Simulation summary

- bare (110) face of NiAl, N atom (bonded to 2 H and C, and to Al of the surface) of intact adsorbed EtNH2, coverage 1.08 per nm²: RPBE ΔSCF on r²SCAN+rVV10 geometries (remark: not checked against measurements) core-level N 1s binding-energy shift (relative to N bonded to 2 H and C in gaseous EtNH2, after adding the adsorbate-free surface's work function) 0.02 eV
- Si at the Σ3 (110) twist grain boundary in bcc W, substituting for W, 2.35 solute atoms per nm²: LAK + Landauer transport (remark: the same calculation in r2SCAN missed its lab check on pure metals' clean boundaries; the functionals differ widely on the added resistance; may not be converged) RA_doped − RA_clean 0.020 fΩ m², resistance-area product 2.08 fΩ m², mean electron reflectivity 59.3 %, Landauer conductance per unit area 0.2846 ×10¹⁵ S/m²
- polar orthorhombic (Pca21) Hf0.25Zr0.75O2 with Ga on 6.25% of the cation sites and compensating vacancies on 1.56% of the O sites, stress-free, one quasi-random Zr23Hf7Ga2O63 cell: HSE06 (remark: not checked against measurements) bulk modulus (Voigt–Reuss–Hill average) 193 GPa, G<sub>H</sub> 91 GPa
- orthorhombic HfO<sub>2</sub> (Pca2<sub>1</sub>), silicon-for-hafnium substitution, net spin 1 μB at charge +1 and 0 μB at charge 0: DD-r²SCAN (remark: such values missed their lab check) effective harmonic phonon energy of the q = +1 potential energy curve in the +1/0 configuration coordinate diagram 30 meV, Franck–Condon shift d<sub>FC</sub> in charge state 0, from the geometry of charge state +1 1.80 eV, Huang–Rhys factor for lattice relaxation after the charge-state change +1 → 0, evaluated in charge state 0 57, effective harmonic phonon energy of the q = 0 potential energy curve in the +1/0 configuration coordinate diagram 28 meV, emission linewidth at 0 K for electron capture by the +1 charge state 0.56 eV
- fluorinated anatase TiO<sub>2</sub>(101) at an F density of 10.3 per nm², reaction Ti* + 4 F* + 4 HI(g) → Ti vacancy + TiI4(g) + 4 HF(g) at a top Ti atom (originally bonded to 4 O and 2 F), 1.16 nm² cell: ωB97M-V//r²SCAN+rVV10 (remark: r2SCAN+rVV10 missed its lab check on which materials etch) total reaction energy per atom removed 5.06 eV
- cubic Ga<sub>7</sub>AlAs<sub>8</sub> (F-43m), bismuth-for-arsenic substitution, an ordered alloy, on the 16e site with 4 Ga neighbours at a mean 2.46 Å, with the pure elements as reservoirs: r²SCAN with HSE06 band edges (remark: not checked against measurements) E<sub>form</sub> (E<sub>F</sub> at midgap) 1.34 eV, favoured charge state with the Fermi energy at the middle of the band gap 0.00 e
- monoclinic ZrO<sub>2</sub>, lithium-for-zirconium substitution, charge -2, spin 1/2, about C1 symmetry: r²SCAN on HSE06 geometries (remark: this charge is never the stable one) combined contribution of all lithium atoms to the net spin magnetisation 0.00 electrons, combined contribution of all oxygen atoms to the net spin magnetisation 1.04 electrons, combined contribution of all zirconium atoms to the net spin magnetisation -0.04 electrons
- 4H-SiC (P6<sub>3</sub>mc), rhenium-for-silicon substitution, 4H polytype, charge -1, on the Si site with 4 C at 1.89 to 1.90 Å: r²SCAN Bader charge of one C atom 2.0 Å from the defect center (lower value of the 2 types at that distance) -2.47 e, mean Bader charge on the 3 C atoms in the higher-valued of 2 groups at 2.0 Å from the defect centre -2.36 e, Bader charge of one Si atom 3.0 Å from the defect center 2.73 e, avg. Bader charge (8 Si sites, 3.1 Å from defect center) 2.72 e, avg. Bader charge (2 Si sites, 3.2 Å from defect center) 2.73 e